Calculated properties

V7Mg3Si5O20 in C2/m by r2SCAN+U → decomposition energy ΔEd (compound minus competing phases) 22 meV/atom
GaNbO3 in P21/c by r2SCAN → decomposition energy ΔEd (compound minus competing phases) 28 meV/atom, cohesive energy 5.91 eV/atom
NiFe2O4 (diiron nickel tetraoxide) in Imma by r2SCAN+U → decomposition energy ΔEd (compound minus competing phases) 24 meV/atom
CdK4Cs2P2Te in R-3m by r2SCAN → decomposition energy ΔEd (compound minus competing phases) 39 meV/atom
PdCu3O4 in Cmmm by r2SCAN+U → decomposition energy ΔEd (compound minus competing phases) 10 meV/atom
V3O5 (trivanadium pentoxide) in Cmc21 by r2SCAN+U → decomposition energy ΔEd (compound minus competing phases) 17 meV/atom
Cu2SrBa3Se4 in P-1 by r2SCAN → decomposition energy ΔEd (compound minus competing phases) 56 meV/atom
BiTeS4 in P1 by r2SCAN+rVV10 → decomposition energy ΔEd (compound minus competing phases) 46 meV/atom
Co7Ge in Im-3m by r2SCAN → decomposition energy ΔEd (compound minus competing phases) 20 meV/atom, DOS at EF 0.78 per eV per atom
Sn3AlBa in C2/m by r2SCAN → decomposition energy ΔEd (compound minus competing phases) 20 meV/atom, cohesive energy 3.48 eV/atom, DOS at EF 0.13 per eV per atom
InRh4Fe3 in P4/mmm by r2SCAN → decomposition energy ΔEd (compound minus competing phases) 20 meV/atom, cohesive energy 5.06 eV/atom, DOS at EF 0.70 per eV per atom
Nb8Si in C2/m by r2SCAN → decomposition energy ΔEd (compound minus competing phases) 6 meV/atom, DOS at EF 1.00 per eV per atom